First-principles data

Formula	Symmetry	Case	Functional	Remark	Result
D022 VPd₃	I4/mmm	+2% (001) biaxial strain	MEAM (force field)	-	lowest Γ-point phonon frequency excluding acoustic modes (imaginary reported as negative) 163.0 cm⁻¹
LaAuZnGa2	I-4m2	-	DFT-r2SCAN	-	lowest Γ-point phonon frequency excluding acoustic modes (imaginary reported as negative) 36.61 cm⁻¹
Heusler TiCo₂Sn	Fm3̄m	-	DFT-PBEsol	-	lowest Γ-point phonon frequency excluding acoustic modes (imaginary reported as negative) 201.2 cm⁻¹
C1 Mo2 Si1	Imm2	-	DFT-PBEsol	-	lowest Γ-point phonon frequency excluding acoustic modes (imaginary reported as negative) 172.4 cm⁻¹
Pt2 S3 Se3 Ti1	P3m1	lattice fixed to that of HfPt₂S₃Se₃	r2SCAN+D3(BJ)	-	lowest Γ-point phonon frequency excluding acoustic modes (imaginary reported as negative) 23.79 cm⁻¹
Al3 Ru2 Ti1	P4/mmm	-	DFT-PBEsol	-	lowest Γ-point phonon frequency excluding acoustic modes (imaginary reported as negative) 116.4 cm⁻¹; phonon-limited in-plane resistivity ρab at 300 K 17.15 μΩ cm; ρph(300 K) along c 37.11 μΩ cm; electron-phonon coupling parameter 0.360; electron mean free path λ (300 K) 5.487 nm
Mo3 Si4 V1	Pmmm	-	PET-OMat-S (machine-learned potential)	-	lowest Γ-point phonon frequency excluding acoustic modes (imaginary reported as negative) -153.3 cm⁻¹
Al1 B3 Ga2 N2 Sb4	Cm	-	PET-MAD-S 1.6 (machine-learned potential)	-	lowest Γ-point phonon frequency excluding acoustic modes (imaginary reported as negative) 36.03 cm⁻¹
Br2 Cl1 Si1	C2/m	external pressure of 1.5 GPa	r2SCAN+D3(BJ)	-	lowest Γ-point phonon frequency excluding acoustic modes (imaginary reported as negative) 31.93 cm⁻¹
N2 Ta1 Ti1	Pmn2₁	-	DFT-PBEsol	-	lowest Γ-point phonon frequency excluding acoustic modes (imaginary reported as negative) 69.96 cm⁻¹
Nb1 V4 W1	F4̄3m	lattice fixed to that of MnWV₄	MACE-MPA-0 (machine-learned potential)	-	lowest Γ-point phonon frequency excluding acoustic modes (imaginary reported as negative) 152.7 cm⁻¹
delta-AuSn	P63/mmc	+1.2% biaxial strain in the (0001) plane	DFT-HSE06	-	lowest Γ-point phonon frequency excluding acoustic modes (imaginary reported as negative) 47.15 cm⁻¹
ordered AlSb₀.₇₅As₀.₂₅	R3̄m	external pressure of 4.5 GPa	PET-MAD-S 1.6 (machine-learned potential)	-	lowest Γ-point phonon frequency excluding acoustic modes (imaginary reported as negative) 64.97 cm⁻¹
Al3 Co4 Si1	P4/mmm	-	DFT-HSE06	doubtful	lowest Γ-point phonon frequency excluding acoustic modes (imaginary reported as negative) 119.1 cm⁻¹
Bi2 Pb1 Zn1	I4̄2d	-	DFT-HSE06	-	lowest Γ-point phonon frequency excluding acoustic modes (imaginary reported as negative) 24.67 cm⁻¹
Pt1 Se3 Ta1 Te1	Cm	-3.6% (100) biaxial strain	r2SCAN+D3(BJ)	-	lowest Γ-point phonon frequency excluding acoustic modes (imaginary reported as negative) 73.63 cm⁻¹
I6 Mg1 Pb2	C2/m	uniaxial strain ε = -3% along [010]	HSE06+D3(BJ)	-	lowest Γ-point phonon frequency excluding acoustic modes (imaginary reported as negative) 12.17 cm⁻¹
Al1 Co3 W2	Cmmm	-3.6% (001) biaxial strain	DFT-HSE06	-	lowest Γ-point phonon frequency excluding acoustic modes (imaginary reported as negative) 49.72 cm⁻¹
CsMgH2F	P4/mmm	-	DFT-r2SCAN	-	lowest Γ-point phonon frequency excluding acoustic modes (imaginary reported as negative) 160.7 cm⁻¹; direction-averaged optical dielectric constant 3.194; isotropically averaged refractive index n(λ → ∞) 1.787; birefringence (ne − no) -0.062
Cs1 O3 Rb1 Sn2	R3̄m	-2.4% (101̄0) biaxial strain	DFT-r2SCAN	-	lowest Γ-point phonon frequency excluding acoustic modes (imaginary reported as negative) 54.77 cm⁻¹
ordered In₀.₂Al₀.₈As₀.₂Sb₀.₈	R3m	uniaxial strain ε = +1.5% along [112̄0]	DFT-r2SCAN	-	lowest Γ-point phonon frequency excluding acoustic modes (imaginary reported as negative) 32.04 cm⁻¹
Au1 I2 Tl1	C2/m	uniaxial strain ε = +0.5% along [001]	DFT-r2SCAN	-	lowest Γ-point phonon frequency excluding acoustic modes (imaginary reported as negative) 26.88 cm⁻¹; direction-averaged optical dielectric constant 5.070; isotropically averaged refractive index n(λ → ∞) 2.252
Ba2 Ca1 Cl6	P6̄2m	-	r2SCAN+D3(BJ)	-	lowest Γ-point phonon frequency excluding acoustic modes (imaginary reported as negative) 68.28 cm⁻¹; direction-averaged optical dielectric constant 3.212; isotropically averaged refractive index n(λ → ∞) 1.792; birefringence (ne − no) -0.028
SrThBr6	C2/m	-	rVV10	-	lowest Γ-point phonon frequency excluding acoustic modes (imaginary reported as negative) 24.52 cm⁻¹
Ga1 Li1 Te2	R3̄m	-	PET-MAD-S 1.6 (machine-learned potential)	-	lowest Γ-point phonon frequency excluding acoustic modes (imaginary reported as negative) 44.63 cm⁻¹
WPt3In2	P4/mmm	on the lattice of WNi3In2	DFT-HSE06	-	lowest Γ-point phonon frequency excluding acoustic modes (imaginary reported as negative) 85.87 cm⁻¹
ordered Cs₀.₅Rb₀.₅CdBi	P4mm	-	DFT-HSE06	-	lowest Γ-point phonon frequency excluding acoustic modes (imaginary reported as negative) 13.66 cm⁻¹
Mg2PN3	Cmc21	-1% biaxial strain in the (100) plane	DFT-r2SCAN	-	lowest Γ-point phonon frequency excluding acoustic modes (imaginary reported as negative) 247.1 cm⁻¹; direction-averaged optical dielectric constant 3.959; isotropically averaged refractive index n(λ → ∞) 1.990
ZrTaNb	P3m1	-	DFT-PBEsol	-	lowest Γ-point phonon frequency excluding acoustic modes (imaginary reported as negative) 104.9 cm⁻¹; phonon-limited in-plane resistivity ρab at 300 K 66.76 μΩ cm; ρph(300 K) along c 46.21 μΩ cm; electron-phonon coupling parameter 1.397; electron mean free path λ (300 K) 1.683 nm
Cu4 Ga2 Zr3	P6̄2m	-	PET-MAD-S 1.6 (machine-learned potential)	-	lowest Γ-point phonon frequency excluding acoustic modes (imaginary reported as negative) 88.43 cm⁻¹
ordered In₀.₅Al₀.₅Sb	P4̄m2	-	DFT-PBEsol	-	lowest Γ-point phonon frequency excluding acoustic modes (imaginary reported as negative) 36.60 cm⁻¹
Ba4As2ClBr	P2/m	on the lattice of Sr4As2ClBr	DFT-PBEsol	-	lowest Γ-point phonon frequency excluding acoustic modes (imaginary reported as negative) 33.47 cm⁻¹